Computed values

r²SCAN predicts that an O atom (bonded to 2 Ga and 1 Zn; 2.91 Å from the defect) at an O vacancy (charge 0; the missing O was bonded to 1 In, 1 Ga and 1 Zn; nearest metals In at 1.7 Å, Ga at 1.7 Å, Zn at 2.4 Å, Ga at 3.0 Å and Zn at 3.7 Å) in low-density a-InGaZnO4 (ρ = 4.75 g/cm³) (remark: not checked against measurements; a learned potential made the glass; with the core hole its sign may differ) has an initial-state O 1s binding-energy shift (relative to its element's mean in the defect-free film) of 0.44 eV and an initial-state O 1s binding-energy shift (relative to the same atom without the defect) of -0.03 eV.